Simulation summary

formula	case	method	remark	Hf 4f7/2 chemical shift referenced to the substrate's own Hf 4f7/2 line [eV]
monoclinic HfO2(-111) hydroxylated to 2.3 bridged and 2.3 terminal OH groups/nm²	surface Hf atom (bonded to 6 O, and to O of the adsorbate; 1.8 Å below the adsorbate-free surface's top heavy atom) beside the adsorbed product of the step (O)2Hf(C5H5)(NMe2)* + H2O → (O)2Hf(C5H5)(OH)* + HNMe2 (earlier: HfCp(NMe2)3 binds at O-H and loses NMe2 as HNMe2, then the grafted group loses NMe2 as HNMe2 to another O-H), areal coverage of 0.76 per square nanometer	PBEsol ΔSCF on r2SCAN+rVV10 geometries	its lab check passed, but had no case like this; the product may have lower forms; less sure for a transition metal in a compound	0.08